First-principles data

GFN1-xTB (tight binding) run on GeSiC (space group Cm), neutral Si vacancy (next to 1 C), 36-atom cell finished: DOS near E_F (about ±0.4 eV) = 0.167 states/eV per atom